When hexagonal V2NiSb2 (P-6m2) is calculated with DFT-r2SCAN, the largest atomic moment is 2.12 μB, the magnetisation is 0.00 T, the size of the spin polarisation at Fermi level is 0.00 % and the lead of parallel spins over the best other order is -183 meV per magnetic atom.
We ran DFT-r2SCAN on Ba2Ru2O7 (Fd-3m) and found that its largest atomic moment is 1.42 μB, its magnetisation is 0.02 T, its size of the spin polarisation at Fermi level is 35 % and its lead of parallel spins over the best other order is -56.2 meV per magnetic atom.